A (101) slab of Au2 Sn1 [I4/mmm, No. 139] (thickness t = 17.0 Å) was studied in HSE, where its work function equals 4.18 eV.